Simulation summary

According to GGA-PBEsol, Ti(SeO3)2 (P21) has a crystal density of 3.98 g/cm^3.

According to r²SCAN, LiRh2Si (Fm-3m) has a crystal density of 8.45 g/cm^3, a cohesive energy E$_{c}$ of 5.16 eV atom⁻¹ and a DOS at E$_{F}$ of 0.23 per eV per atom.

According to r²SCAN+rVV10, KSnSb (#160) has a crystal density of 4.28 g/cm^3, an energy above the convex hull of competing phases of 15 meV atom⁻¹ and a cohesive energy E$_{c}$ of 2.81 eV atom⁻¹.

At the GGA-PBEsol level, LiBH$_{4}$ (#36) shows a crystal density of 0.73 g/cm^3. In the lab, LiBH4 (Pnma) shows a density of 0.666 g/cm³.